Computed values

amorphous indium magnesium oxide (In:Mg = 5:1 in atomic ratio) with interstitial hydrogen, charge state -1, H bonded to In (1.81 Å) and Mg (2.07 Å), closest O 2.48 Å away from H / r²SCAN (remark: a learned potential made the glass; this method's wavenumbers just missed their lab check) / top harmonic frequency among the H vibrations 1577 1/cm / Bader atomic charge of H -0.49 e